DFT results

| formula | symmetry | case | method | remark | result | expt. |
|---|---|---|---|---|---|---|
| PmDyO2Se | #11 | - | HSE06 hybrid DFT | 4f levels left out | calculated lowest direct bandgap 3.77 eV | - |
| Ni2ZnP | #62 | - | r2SCAN meta-GGA | - | mean Ni Bader volume 11.2 Å³; mean Zn Bader volume 11.6 Å³; mean P Bader volume 13.7 Å³ | - |
| Na2CaP4O12 | #125 | - | r2SCAN with spin–orbit coupling | - | valence-band spin splitting Δ_v 0.00 meV; spin-splitting parameter α of the valence band 0.00 eV Å; spin splitting Δ_CB 0.00 meV; CB spin-splitting coefficient α 0.00 eV Å | - |
| Cr3RuRh2 | #123 | Mössbauer hyperfine parameters of 99Ru | r2SCAN meta-GGA | - | Ru IS vs. Ru metal 0.08 mm/s; electric quadrupole interaction parameter eQV_zz for ruthenium 0.16 mm/s; electric field gradient V_zz at Ru 2.11 ×10²¹ V/m²; quadrupole asymmetry parameter for ruthenium 0.00 | - |
| Y2Pt6Ga | C2/m | - | r2SCAN meta-GGA | - | average volume per atom 18.1 A^3/atom | - |
| Cs2MgBr3Cl | #71 | - | HSE06 hybrid DFT | - | calculated band gap 5.34 eV | - |
| La2RhCu | Amm2 | - | r2SCAN meta-GGA | - | reflectivity at 450 nm 50 %; reflectivity at 550 nm 53 %; reflectivity at 633 nm 57 %; reflectivity at 650 nm 58 % | - |
| Hg2PBr | #51 | - | r2SCAN+rVV10 shifted to the HSE06 gap | - | calculated absorption onset energy minus bandgap 0.20 eV; direct absorption onset at α = 10 μm⁻¹ 2.57 eV; α at 589 nm (direct transitions only) 0.61 per μm; maximum theoretical PV efficiency for a 0.5-micrometer-thick absorber (direct absorption only) 17.9 % | - |
| Ca2IBr3 | #164 | - | r2SCAN+rVV10 shifted to the HSE06 gap | - | long-wavelength refractive index 1.80; clamped-ion dielectric permittivity ε(∞) 3.25; index of refraction at 589 nm 1.84; birefringence in the long-wavelength limit 0.023; birefringence Δn at 589 nm 0.025; constringence 32 | - |
| AuGaS2 | Cc | - | r2SCAN meta-GGA | - | E(VB) − E(VB−1) 1.16 eV | - |
| SrCaSb2As2 | #6 | - | r2SCAN+rVV10 | - | Sr 4d projected DOS at the Fermi level (states/eV per Sr atom) 0.17; Ca 3d projected DOS at the Fermi level (states/eV per Ca atom) 0.15; Sb 5s projected DOS at the Fermi level (states/eV per Sb atom) 0.027; Sb 5p projected DOS at the Fermi level (states/eV per Sb atom) 0.29; As 4s projected DOS at the Fermi level (states/eV per As atom) 0.021; As 4p projected DOS at the Fermi level (states/eV per As atom) 0.27 | - |
| WMoTeSe3 | #156 | - | HSE06 hybrid DFT | - | calculated lowest direct bandgap 1.05 eV; calculated electronic band gap E_g with SOC included 0.86 eV; calculated direct band gap with SOC 0.86 eV | - |
| Cs3AmF8 | I4/mmm | - | r2SCAN meta-GGA | - | hole effective mass m_h* in the (001) plane 34 m₀; effective hole mass along the crystallographic c axis 8.0 m₀ | - |
| YMoN3 | #40 | - | r2SCAN meta-GGA | - | average volume per atom 14.6 A^3/atom | - |
| K14Ba2O9 | #147 | - | r2SCAN with spin–orbit coupling | - | valence-band spin splitting Δ_v 0.00 meV; spin-splitting parameter α of the valence band 0.00 eV Å; spin splitting Δ_CB 0.00 meV; CB spin-splitting coefficient α 0.00 eV Å | - |
| KPbF3 | #198 | - | r2SCAN meta-GGA | - | electric field gradient V_zz at F 3.87 ×10²¹ V/m²; quadrupole asymmetry parameter for fluorine 0.32 | - |
| lutetium sesquisulfide | #62 | - | r2SCAN meta-GGA | - | energy above the convex hull 56 meV/atom; energy of cohesion 5.77 eV atom⁻¹; calculated density 7.29 g cm⁻³ | Lu2S3 (rhombohedral, R-3c): density = 6.26 g/cm³ (298 K) |
| zinc germanium diphosphide | #115 | - | r2SCAN shifted to the HSE06 gap | - | calculated absorption onset energy minus bandgap 0.32 eV; direct absorption onset at α = 10 μm⁻¹ 2.19 eV; α at 589 nm (direct transitions only) 7.5 per μm; maximum theoretical PV efficiency for a 0.5-micrometer-thick absorber (direct absorption only) 22.7 % | - |
| lead carbodiimide | #62 | - | HSE06 hybrid DFT | - | calculated band gap 2.52 eV | - |
| Ba2CoTeO6 | C2/m | - | HSE06 hybrid DFT | - | largest unsigned sphere-projected magnetic moment among cobalt sites 2.65 μ_B | - |
| K3Ti2TaO8 | P-3m1 | - | r2SCAN shifted to the HSE06 gap | - | direct absorption onset at α = 1 μm⁻¹ 4.75 eV; calculated absorption onset energy minus bandgap 0.18 eV; direct absorption onset at α = 10 μm⁻¹ 5.41 eV; α at 589 nm (direct transitions only) 0.00 per μm; maximum theoretical PV efficiency for a 0.5-micrometer-thick absorber (direct absorption only) 0.0 % | - |
| Rb3U2O5F2 | #63 | - | HSE06 hybrid DFT | - | calculated band gap 2.47 eV | - |
| FeNi9Sn2 | #123 | - | r2SCAN meta-GGA | - | DOS(E_F) (with SOC) 0.41 per eV per atom | - |
| La2AgAl5 | #63 | - | r2SCAN meta-GGA | - | average volume per atom 22.4 A^3/atom | - |